{"compound": "ZrTiN", "space_group": "Pmmn, no. 59", "system": "P_N center, 1 in every 8 substituted", "method": "HSE06", "substitution energy [eV]": 2.50}